First-principles data

Formula  Space group  System  Method  Remark  Result
In4CuAg  Fmmm  Pt incorporated on the Cu sublattice, 1/4 substitution  HSE06  doubtful: the average over energy may be far from the value at the Fermi level itself, and can even change the other way  electronic density of states near the Fermi level (within about 0.4 eV) 0.321 states/eV per atom
TaZr2Hf3N6  P3m1  neutral Ta antisite on the Hf site (site 3 of 3), 48-atom supercell  optB88-vdW  -  electronic density of states near the Fermi level (within about 0.4 eV) 0.290 states/eV per atom
L21 SnNi2Hf  -  -  LDA  -  electronic density of states near the Fermi level (within about 0.4 eV) 0.524 states/eV per atom
SnNi7  Fm-3m  neutral Ni vacancy defect (next to 12 Ni), 32-atom supercell  OFR2  -  electronic density of states near the Fermi level (within about 0.4 eV) 1.192 states/eV per atom; spin polarization P close to the Fermi level -49.79 %; total magnetic moment per cell 11.97 μ_B; largest atomic spin magnetic moment 0.758 μ_B
Ag2SrGeSi  I4mm  As incorporated on the Si sublattice, 1/5 substitution  HSE03  -  electronic density of states near the Fermi level (within about 0.4 eV) 0.263 states/eV per atom
AlIr2HfSr  I-4m2  -  r2SCAN+SOC  -  electronic density of states near the Fermi level (within about 0.4 eV) 0.496 states/eV per atom
ZnC  P6_3/mmc  Ni incorporated on the Zn sublattice, 25% Ni doping  LDA  -  electronic density of states near the Fermi level (within about 0.4 eV) 0.314 states/eV per atom
C11b PdTi2  -  Re incorporated on the Ti sublattice, 1/18 substitution  HSEsol  -  electronic density of states near the Fermi level (within about 0.4 eV) 0.502 states/eV per atom
ScAgSn  P63mc  Cd substituting for Sn, 1 in 12  BEEF-vdW  -  electronic density of states near the Fermi level (within about 0.4 eV) 0.377 states/eV per atom
Ni2VSi3  P-4m2  Nb incorporated on the vanadium sublattice, 1/4 substitution  HSE06  -  electronic density of states near the Fermi level (within about 0.4 eV) 0.390 states/eV per atom
Ni2Se3  R-3c  (0001) face, 5.2 Å thick  PBEsol+SOC  -  electronic density of states near the Fermi level (within about 0.4 eV) 0.843 states/eV per atom; largest atomic spin magnetic moment 0.648 μ_B; magnitude of the largest atomic orbital magnetic moment 0.060 μ_B
Al2TaTi3N2  P3m1  S incorporated on the N sublattice (next to 3 Ta and 3 Ti), 1/8 substitution  AM05  -  electronic density of states near the Fermi level (within about 0.4 eV) 0.472 states/eV per atom